Calculated properties

PBE predicts that Nb2TiVSe8 in No. 12 has a density of states N(E) averaged over approximately E_F ± 0.4 eV of 0.579 states/eV per atom, a spin polarization around the Fermi energy of 29.58 % and a max. atomic spin moment m_s of 1.401 μ_B.
PBE predicts that a substitutional molybdenum atom (Mo_Ti) in hexagonal close-packed titanium (1 in 36) has a lattice constant a of 2.930 Å, a cell parameter along the c axis of 4.661 Å, an average distance from the impurity site to the 12 nearest atoms of 2.890 Å and an atomic volume change ΔΩ/Ω_0 of -0.365 %.
LDA gives ordered W0.5Mo0.5N in No. 25 a density of states N(E) averaged over approximately E_F ± 0.2 eV of 0.518 states/eV per atom.
r2SCAN predicts that a neutral Ge-on-I antisite (site 2 of 2) in TlGeI3 in Cmcm (30-atom cell) has a net spin magnetisation per cell of 1 μ_B and a max. atomic spin moment m_s of 0.175 μ_B.
MACE-MPA-0+D3(BJ) (machine-learned potential) predicts that ordered BiI0.75Br0.25 in No. 8 has an enthalpy of formation of -0.57 eV atom⁻¹.
HSE06@PBE predicts that AgBi2S3Br in P21/m has a calculated direct gap E_g,dir of 2.019 eV.
PBE gives the VNbO4 (110) surface in No. 109 (9.4 Å film) a vacuum work function of 5.31 eV.
vdW-DF-C09 gives the ordered Mg0.2Zn0.8S0.2Se0.8 (11-20) surface in No. 160 (8.0 Å film) (remark: doubtful: it includes the strain energy of another functional's geometry) a surface energy γ of 0.59 J/m2.
PBE predicts that a (111) slab of Pt3Zn (about 9 Å thick, with Al for the outermost Zn) has a density of states N(E) averaged over approximately E_F ± 0.2 eV of 0.844 states/eV per atom.
HSE06@PBE gives the γ-YPS (010) surface (5.4 Å film) a calculated bandgap energy of 5.41 eV.
PBE predicts that the (11-20) surface of LaNi2Si in R-3m (6.0 Å film) (remark: doubtful: it includes the strain energy of another functional's geometry) has a surface energy γ of 1.41 J/m2.
PBEsol predicts that the (110) surface of SnGeSSe in Pmc21 (14.6 Å film) has an ionization potential of 4.82 eV.
LDA gives the ordered Ga0.5Al0.5P0.75As0.25 (010) surface in No. 8 (9.8 Å film) a calculated bandgap energy of 0.91 eV.
LDA gives Ta4C3P in No. 221 a calculated bandgap energy of 0.00 eV.
MACE-MPA-0 (machine-learned potential) predicts that ScNbGa2Sb2 in Amm2 has an incompressibility of 91 GPa.
PBEsol predicts that a (100) slab of ordered Hf0.5Ti0.5Si (about 7 Å thick (on the ordered crystal's own axes)) has a vacuum work function of 3.84 eV.
PBE predicts that O substituting for C (site 2 of 3) in TiNb5C3N3 in Cm (11.1% O) has a lattice constant a of 13.67 Å, a b of 3.138 Å, a cell parameter along the c axis of 6.273 Å, an average distance from the impurity site to the 6 nearest atoms of 2.364 Å and an atomic volume change ΔΩ/Ω_0 of 0.062 %.
PET-OMat-S (machine-learned potential) gives a neutral sulfur-site vacancy (V_S) (site 4 of 5) in Zn6S5Se in No. 156 (36-atom cell, from the pure elements) an E_f of 3.75 eV.
r2SCAN+rVV10 gives a 2D sheet of GST-124 (GeSb2Te4) in No. 160 (1 layer) a cleavage energy of 0.33 J/m2.
PBE gives an antimony-for-tin substitution (Sb_Sn) (site 1 of 2) in epsilon-AuSn2 (1 in 16) a lattice constant a of 7.040 Å, a b of 7.180 Å, a cell parameter along the c axis of 12.11 Å, an average distance from the impurity site to the 4 nearest atoms of 2.867 Å and an atomic volume change ΔΩ/Ω_0 of -0.032 %.
PBEsol gives the zincblende Si0.5Ge0.5 (110) surface in No. 216 (5.9 Å film, hydrogen-capped) an electron affinity of 3.23 eV.
LDA gives ordered In0.5Ga0.5Se0.5Te0.5 in No. 156 a calculated energy of the lowest unoccupied state relative to the highest occupied state of 0.085 eV.
LDA gives a sheet of 2H-WSSe in P63mc (4 layers) (remark: doubtful) a vacuum work function of 3.63 eV.
PET-MAD-S 1.6 (machine-learned potential) predicts that ordered Zn0.5Cd0.5Se0.5S0.25Te0.25 in No. 25 has a G_Hill of 21.21 GPa, a Young's modulus (Voigt–Reuss–Hill average) of 56.06 GPa, a Γ-point frequency of the computational cell's topmost phonon branch of 269.5 1/cm, an excess enthalpy over a mechanical mixture of Pmm2 Cd4Se2STe and Pmm2 Zn4Se2STe of 17.04 meV atom⁻¹, a Poisson's ratio (Voigt–Reuss–Hill average) of 0.322 and a longitudinal sound speed in the polycrystalline material of 3.885 km s⁻¹.
PBEsol+U gives MgCoF4 in No. 65 (remark: doubtful) a reciprocal of the direction-averaged inverse hole effective mass of 7.001 m_e.
PET-MAD-S 1.6 (machine-learned potential) predicts that Heusler TiRu2Al has an enthalpy of formation of -0.87 eV atom⁻¹.
PBEsol predicts that BaNbS3 in No. 194 (remark: doubtful: the average over energy may be far from the value at the Fermi level itself, and can even change the other way) has a density of states N(E) averaged over approximately E_F ± 0.4 eV of 0.413 states/eV per atom.
PBEsol gives a chlorine-for-oxygen substitution (Cl_O) (next to 2 Zr) in Ba2ZrNbO6 in No. 123 (8.33% Cl) a cell parameter along the c axis of 8.353 Å, an average distance from the impurity site to the 2 nearest atoms of 2.468 Å and an atomic volume change ΔΩ/Ω_0 of 4.801 %.
PBEsol gives a neutral lanthanum-site vacancy (V_La) in LaB5C in No. 99 (56-atom cell) a density of states N(E) averaged over approximately E_F ± 0.4 eV of 0.192 states/eV per atom.
PBE predicts that a neutral platinum-site vacancy (V_Pt) (next to 10 Pt and 2 Ti) in TiPt8 in No. 139 (27-atom cell) has a density of states N(E) averaged over approximately E_F ± 0.4 eV of 0.812 states/eV per atom.
MACE-MPA-0+D3(BJ) (machine-learned potential) gives a neutral zinc-site vacancy (V_Zn) in ordered Mg0.5Zn0.5O in No. 166 (28-atom cell, from the pure elements) an E_f of 3.97 eV.
PBEsol predicts that Ta2WRu in No. 123 has an elastic-constant Debye temperature T_D of 335.8 K.